Computed values

Calculations on TiAuGa (No. 216) with MACE-MPA-0 (machine-learned potential) yield an atomic volume of 18.9 Å³ per atom.
Calculations on TiNbMoCu (No. 216) ((001) in-plane biaxial strain of -1%) with AM05 yield a N(E) within ~0.2 eV of EF of 0.989 states/eV per atom, an average vF of 3.380 10⁵ m/s, a strain energy per atom of 1.410 meV/atom and a half-trace of the in-plane stress tensor (compression negative) of -1.438 GPa.
Calculations on SrLu2S2H4 (I4/mmm) (+0.5% uniaxial strain along [100]) with r2SCAN meta-GGA yield a strain energy per atom of 0.168 meV/atom and a uniaxial stress σ (positive in tension) of 0.731 GPa.
Calculations on MgAgAl (No. 74) with EAM (force field) yield an atomic volume of 18.8 Å³ per atom.